Compound, Symmetry, Functional, Result
orthorhombic Y2Pd5Ag, Pbam, DFT-r2SCAN, Y 4d partial density of states at the Fermi level per eV per Y atom 0.24; Pd 4d partial density of states at the Fermi level per eV per Pd atom 0.036; Ag 4d partial density of states at the Fermi level per eV per Ag atom 0.010
tetragonal PtAu6Zn, I4/mmm, DFT-r2SCAN, ρ × λ (worst axis) 11.4 ×10⁻¹⁶ Ω m²
hexagonal Ti9W4Co, P6_3/mmc, DFT-r2SCAN, DOS(E_F) 1.05 per eV per atom
BiPS4, Ibca, r²SCAN+rVV10 shifted to the HSE06 gap, computed optical absorption onset relative to E_g 0.16 eV; direct-transition absorption onset at α = 10 × 10⁴ cm⁻¹ 3.02 eV; coefficient of direct absorption for 589 nm light 0.00 per μm; photovoltaic efficiency limit of a 0.5 μm film from direct optical transitions 13.1 %
tetragonal MnFe2GeH, P4/mmm, DFT-r2SCAN, E_form -0.07 eV/atom
monoclinic C6O3N6, P2_1, r²SCAN+rVV10, C 2p orbital occupancy per atom 2.1; occupied C 2p band center relative to the valence band maximum -4.91 eV; O 2p orbital occupancy per atom 3.9; occupied O 2p band center relative to the valence band maximum -4.72 eV; N 2p orbital occupancy per atom 3.1; occupied N 2p band center relative to the valence band maximum -3.52 eV
monoclinic Na2MnBr6, P2_1/c, DFT-HSE06, computed minimum direct band gap 1.10 eV
C8H18N3S3V, P21, r²SCAN+rVV10, second-order elastic constant C11 25.8 GPa; second-order elastic constant C12 1.0 GPa; second-order elastic constant C13 11.4 GPa; second-order elastic constant C22 25.1 GPa; second-order elastic constant C23 8.7 GPa; second-order elastic constant C33 26.6 GPa
tetragonal SrPdAuSn2, P4/nmm, DFT-r2SCAN, principal component of the electric field gradient at the strontium site 1.04 ×10²¹ V/m²; EFG asymmetry parameter η at the Sr site 0.00; magnitude of e²qQ/h at the Sr site 7.69 MHz; highest pure quadrupole resonance frequency of strontium 1.28 MHz; principal component of the electric field gradient at the palladium site -0.73 ×10²¹ V/m²; EFG asymmetry parameter η at the Pd site 0.00
K2Np3TiO12, R-3m, DFT-r2SCAN, average electron effective mass 3.70 m₀
K3Cu2MgCl9, P-3m1, r²SCAN shifted to the HSE06 gap, "n(E ⊥ c) at 589 nm 0.59; n (E ∥ c, λ = 589 nm) 1.02"
monoclinic Li2Ti6O13, C2/m, DFT-r2SCAN, linear pressure coefficient of E_g 22.4 meV/GPa; computed band-gap deformation potential dE_g/d ln V -3.09 eV; computed dE_g^dir/d ln V -2.93 eV; bulk modulus of elasticity 138 GPa